With r2SCAN+D3(BJ), we obtain for Cd at the Ir position (CdIr) (12-fold site) in Ir3Si (I4/mcm) (16.7% Cd substitution) a density of states within about 0.4 eV of the Fermi level of 0.461 states/eV per atom.
With r2SCAN+D3(BJ), we obtain for TiNbSi4 (C2/m) a density of states within about 0.4 eV of the Fermi level of 0.374 states/eV per atom.
With PBEsol, we obtain for Pt at the Ni position (PtNi) in MnNiP (P-62m) (16.7% Pt substitution) a density of states within about 0.4 eV of the Fermi level of 0.624 states/eV per atom, a spin polarisation near the Fermi level of -47.83 %, a net spin moment of the cell of 13.57 μB and a largest spin moment on one atom of 2.234 μB.
Calculations on AgAl4Cu (P3m1) with HSE06 yield a density of states within about 0.4 eV of the Fermi level of 0.268 states/eV per atom.
With r2SCAN, we obtain for As at the C position (AsC) (next to 3 Nb and 1 Si) in C4Mo2NbSi (P3m1) (1-in-16 replacement) a density of states within about 0.4 eV of the Fermi level of 0.476 states/eV per atom.
With HSE06, we obtain for Al at the Sn position (AlSn) (site 3 of 3) in As6Bi2Sn3 (Cm) (1-in-9 replacement) (remark: doubtful) a density of states within about 0.4 eV of the Fermi level of 0.226 states/eV per atom.
Calculations on AuNi3O (Pm-3m) with PBEsol yield a density of states within about 0.4 eV of the Fermi level of 1.372 states/eV per atom.
With HSE06, we obtain for Cd substituting for Zn (next to 12 Ni, 1 Zn and 3 Zr) in ZrNi8Zn3 (P3m1) (1 in 9) a density of states within about 0.4 eV of the Fermi level of 0.550 states/eV per atom.
Calculations on a neutral As-on-Ni antisite (AsNi) in AsNb4Ni (P4/mcc) (cell size N_atoms = 24) with PBEsol yield a density of states within about 0.4 eV of the Fermi level of 0.810 states/eV per atom.
Calculations on MgNi5P2 (Immm) with vdW-DF3-opt1 yield a density of states within about 0.4 eV of the Fermi level of 0.558 states/eV per atom.
Calculations on a neutral Ni vacancy in CaNi2SiAs (I4mm) (25-atom cell) with r2SCAN yield a density of states within about 0.4 eV of the Fermi level of 0.574 states/eV per atom.
With HSE06, we obtain for Ta at the Zr position (TaZr) in Ni2Si2Zr (I4/mmm) (1-in-5 replacement) a density of states within about 0.4 eV of the Fermi level of 0.388 states/eV per atom.
With HSE12, we obtain for Ag at the Cu position (AgCu) (site 1 of 4) in Cu8Mg3Y (Cm) (1-in-24 replacement) a density of states within about 0.4 eV of the Fermi level of 0.360 states/eV per atom.
Calculations on a neutral missing Co atom (VCo) (10-fold site) in Co9Si2Th (I4_1/amd) (cell size N_atoms = 24) with r2SCAN+rVV10 yield a density of states within about 0.4 eV of the Fermi level of 0.956 states/eV per atom, a spin polarisation near the Fermi level of -47.91 %, a net spin moment of the cell of 22.61 μB and a largest spin moment on one atom of 1.679 μB.
With SCAN+rVV10, we obtain for Ir5Sn7 (I4mm) a density of states within about 0.4 eV of the Fermi level of 0.359 states/eV per atom.
Calculations on a neutral Ta-on-Pd antisite (TaPd) in Nb5PdTa2 (I4/mmm) (cell size N_atoms = 32) with r2SCAN yield a density of states within about 0.4 eV of the Fermi level of 1.038 states/eV per atom.
With r2SCAN+rVV10, we obtain for Te at the Se position (TeSe) (3-fold site) in Sb8Se3 (C2/m) (1-in-9 replacement) a density of states within about 0.4 eV of the Fermi level of 0.148 states/eV per atom.
With optB88-vdW, we obtain for a neutral La vacancy in LaRu2GeN (Cmcm) (30-atom cell) a density of states within about 0.4 eV of the Fermi level of 0.615 states/eV per atom.
Calculations on a neutral Pd-on-Sc antisite (PdSc) in LaPd2Sc (P4/mmm) (cell size N_atoms = 32) with optPBE-vdW yield a density of states within about 0.4 eV of the Fermi level of 0.806 states/eV per atom.
With r2SCAN, we obtain for Cu2IrNiSc4 (R-3m) a density of states within about 0.4 eV of the Fermi level of 0.628 states/eV per atom.
With WC, we obtain for Mn substituting for Co (next to 5 Co and 8 Fe) in Fe6Co4PdNi (P4mm) (12.5% Mn) a density of states within about 0.4 eV of the Fermi level of 0.983 states/eV per atom, a spin polarisation near the Fermi level of -45.70 %, a net spin moment of the cell of 48.7 μB and a largest spin moment on one atom of 2.861 μB.
Calculations on Ga substituting for Al in VMoMnFeAl (R3m) (1 in 7) with r2SCAN yield a density of states within about 0.4 eV of the Fermi level of 0.560 states/eV per atom.
Calculations on P substituting for S (3-fold site) in MgTi4S8 (R-3m) (1 in 32) with vdW-DF3-opt1 yield a density of states within about 0.4 eV of the Fermi level of 0.452 states/eV per atom.
With PBEsol, we obtain for Cd at the Pd position (CdPd) (site 1 of 5) in MgPd14Sb (P4/mmm) (1-in-28 replacement) a density of states within about 0.4 eV of the Fermi level of 1.052 states/eV per atom.